First-principles data

Calculations on a parallel bilayer of WS2 on MoS2 in AbA CaC stacking (sites lettered from the bottom, anions in capitals, strained to a common lattice, doped by two symmetric gates, carriers at 300 K, atoms held fixed, steps are vacuum above minus below, each extrapolated to the plane midway between the outermost atoms) with rev-vdW-DF2 (remark: the same calculation in r2SCAN+rVV10 missed its lab check) yield an out-of-plane potential step at hole sheet concentration ps = 3×10¹³ cm⁻² of 119.8 mV, an out-of-plane potential step at hole sheet concentration ps = 1×10¹³ cm⁻² of 106.0 mV, an out-of-plane potential step at hole sheet concentration ps = 0.3×10¹³ cm⁻² of 100.2 mV, a ΔV (undoped) of 97.5 mV, a potential step at an electron density of 0.3×10¹³ cm⁻² of 119.7 mV and a potential step at an electron density of 1×10¹³ cm⁻² of 159.0 mV.

With optB88-vdW//rev-vdW-DF2, we obtain for Sc7Cl10 (heptascandium decachloride) (space group #12) (remark: has imaginary modes; open d shells are described poorly without a U; only collinear orders in a small cell were searched) a net magnetic moment per f.u. of 0.10 μB and a maximum local magnetic moment of 0.10 μB.

Calculations on the gas-phase reaction AlH2(MeCp) → AlH + cyclo[C(CH3)CHCH2CHCH] with PBE0-D3(BJ) (remark: not checked against measurements) yield a reaction enthalpy at 298 K of 213.8 kJ mol⁻¹ and a ΔS_rxn (298 K, 1 bar) of 143 J/(mol K).

Calculations on intact adsorbed NF3 on Ir(111), with a quarter layer of O in fcc hollows (2×2) (coverage 0.98 per nm²) with r²SCAN on r²SCAN+rVV10 geometries (remark: at best metastable, as a reacted form is lower) yield a Φ_(surface+adsorbate) of 5.48 eV.

With HISS, we obtain for phosphorus at the oxygen position in InGaZnO4 (indium gallium zinc oxide) (space group #10) (cation-ordered model, O sublattice site surrounded by 2 Ga + 2 Zn at 2.03 Å on average, spin moment 1 μB at charge 0 and 0 μB at charge -1, higher-energy local minimum at charge -1) (remark: one charge is never the lowest (negative U); such values missed their lab check) a PL band width W(0 K) for hole capture by the -1 state of 0.42 eV.

With a collision-limit estimate on r²SCAN-D4//PBE0-D3(BJ), we obtain for the gas-phase reaction CH3Br → CH2Br + H (remark: not checked against measurements) an upper bound on log10(k∞/s⁻¹) at 200 °C of -26.6, an upper bound on log10(k∞/s⁻¹) at 300 °C of -18.9 and an upper bound on log10(k∞/s⁻¹) at 400 °C of -13.4.

Calculations on wz-AlN with a cation-site Y concentration of 4.17% (zero pressure, one Al46Y2N48 SQS, single-domain state) with DFT (LDA) (remark: the same calculation in r2SCAN+rVV10 missed its lab check) yield a piezoelectric tensor component d33 of 7.1 pm/V, a piezoelectric tensor component d31 of -3.0 pm/V, a piezoelectric tensor component d15 of -3.6 pm/V and a piezoelectric strain coefficient d33,f of a laterally clamped film, along c of 5.08 pm/V.

With r²SCAN+rVV10, we obtain for Mo(110) surface alloy with 25 at.% Sn in the outermost layer (remark: the added element's arrangement is assumed) a d-band center εd (top-layer Mo, vs. EF) of -0.20 eV.

Calculations on the aqueous conversion of [Zn(C8H4O4)(H2O)5] (octahedral, singlet, ligand bound by 1 carboxyl O) to [Zn(C8H4O4)(H2O)4] (trigonal bipyramidal, singlet, ligand bound by 1 carboxyl O) (balanced by liquid water; ligand, in any protonation state: phthalate) with ωB97M-V/SMD//B3LYP-D4 with no outer waters (remark: not checked against measurements) yield a standard ΔG at 25 °C of 11.7 kJ mol⁻¹.

Calculations on the reaction Zn(CH3)2* → Zn(CH3)2(g) at the added Zn atom (originally bonded to 5 F) on ZnF2(110) plus one ZnF2 unit (surface unit cell of 1.65 nm²) with ωB97M-V//r²SCAN+rVV10 (remark: not checked against measurements; a state may be metastable) yield an energy required for desorption of the etch product of 0.90 eV.

With r²SCAN+rVV10, we obtain for the 180° DW on (010) in o-ZrO2 (Pca21) (tetragonal distortion pattern preserved, polar layers offset by half a unit cell, strain perpendicular to the polar axis of 0% along a and -1.5% along b) a mean Zr bond length inside a domain of 2.154 Å, a d_mean(Zr) at the domain wall of 2.189 Å and a mean zirconium bond length at the transition state of the moving domain wall of 2.236 Å.

Calculations on Sb on N's site in wurtzite GaN (space group P63mc) (charge +1, spin 1/2, about C1 symmetry, nucleus: Sb with 4 Ga at 2.40 to 2.48 Å, part of the defect and with the most spin) with PBEsol on HSE06 geometries (remark: the isotropic part lacks core polarization; in a test radical the isotropic part was over 25% off the all-electron value) yield an isotropic part of the ¹²¹Sb hyperfine tensor of -35.8 MHz and an axial component (A∥ − A_iso)/2 of the antimony-121 hyperfine tensor of 340 MHz.